With SevenNet-0 (machine-learned potential), we obtain for the (110) rock-salt potassium chloride surface (20.3 Å film) an E_surf of 0.3 J/m^2. In the lab, KCl (Fm-3m) shows a mean surface energy of 0.11 J/m² (298 K).